Simulation summary

alpha-ruthenium tetraphosphide, substitutional Pb on the P site (next to 3 P and 1 Ru), 1 in 24; HSE06; computed widest gap near the Fermi level: 0.668 eV; computed gap between filled and empty levels: 0.000 eV [measured: undoped RuP4 (r, CdP4 type, P21/c): band gap 0.38 eV (powder, 300 to 500 K, thermal gap, twice the resistivity activation energy, resistivity vs temperature)]
(110) Zn<sub>3</sub>Zr<sub>2</sub>Hf surface [P4/mmm], 7.0 Å film; PBEsol; work function: 4.25 eV
ReBa<sub>3</sub>O<sub>6</sub> [I4/m]; r2SCAN; net magnetic moment: 0.10 μB per atom
Cu2ZnGeTe4 [I-4], Hf substituting for Zn, 1 in 4; r2SCAN (remark: doubtful); net spin moment of the cell: 0.370 μB; largest spin moment on one atom: 0.155 μB
güggenite (Cu<sub>2</sub>MgO<sub>3</sub>), substitutional P on the Mg site, 25% P; r2SCAN; density of states within about 0.4 eV of the Fermi level: 0.484 states/eV per atom
Rb<sub>3</sub>FrSe<sub>2</sub> [P-4m2]; HSE06; computed widest gap near the Fermi level: 2.344 eV; computed gap between filled and empty levels: 2.344 eV
(010) NbTi<sub>2</sub>B<sub>4</sub> surface [Immm], 8.1 Å film; r2SCAN; work function: 4.48 eV
TiTlCs<sub>2</sub>Br<sub>6</sub> [I4/mmm], substitutional Cl on the Br site, 1 in 18; MACE-MPA-0 (machine-learned potential); substitution energy: -0.40 eV